First-principles data

ZnSb (P63/mmc) / r²SCAN+rVV10 / theoretical density 5.63 g cm⁻³ / E$_{compound}$ − E$_{competing}$ phases 109 meV/atom / crystal binding energy relative to isolated atoms 2.19 eV per atom / N(E$_F$) 0.22 per eV per atom [observed: ZnSb (Pbca): density = 6.33 g/cm³ (300 K)]